Computed values

At the PBEsol on HSE06 geometries level, the point defect Mn<sub>Al</sub> in alpha-Al<sub>2</sub>O<sub>3</sub> (R-3c, No. 167) (charge +1, spin 3/2, about C3 symmetry, nucleus: Al with 6 O at 1.84 to 1.99 Å, 2.82 Å from the atom with the most spin, mean of 3 alike) (remark: the isotropic part lacks core polarization) shows an a<sub>iso</sub>(²⁷Al) of 5.43 MHz and a b(²⁷Al) = (A<sub>∥</sub> − A<sub>iso</sub>)/2 of 1.06 MHz.
According to r2SCAN on HSE06 geometries, the Zn<sub>Al</sub>–Ca<sub>Al</sub> center in wurtzite AlN (charge 0, spin 1, about C1 symmetry, nucleus: Al with 4 N at 1.86 to 1.90 Å, 1.9 Å from the atom with the most spin, the lower in isotropic coupling's size of 2 such) (remark: the isotropic part lacks core polarization) has an a<sub>iso</sub>(²⁷Al) of -12.4 MHz and a b(²⁷Al) = (A<sub>∥</sub> − A<sub>iso</sub>)/2 of 0.33 MHz.